DFT results

Pentakis(dimethylamido)tantalum adsorbed on a full inhibitor layer of acetylacetone (enol) (bound by Hacac → C5H7O2* + ½ H2; 2.7 per nm²), less one molecule per cell, on bare W(110) surface (surface cell area 1.48 nm²) was studied in transition-state theory on rev-vdW-DF2//r2SCAN+rVV10 (remark: not checked against measurements; with estimated vibrations), where its activation energy for molecular desorption from the Arrhenius equation at 250 °C equals 0.79 eV, its decadic logarithm of the molecular desorption rate constant in s⁻¹ at 150 °C equals 10.2 and its decadic logarithm of the molecular desorption rate constant in s⁻¹ at 250 °C equals 12.0.

Si-C cleavage by HF2⁻(aq) in Si(OH)3-CH2SiH3 (cluster model for SiC or SiCO) (3 further explicit waters, etchant at 1 mol/L, an alternative to the lowest path found, dissociative path) was studied in ωB97M-V/C-PCM//B3LYP-D4 (remark: this method missed its lab check), where its ΔG‡ at 25 °C (maximum rise in G from the reactants or any prior minimum) equals 176.5 kJ/mol.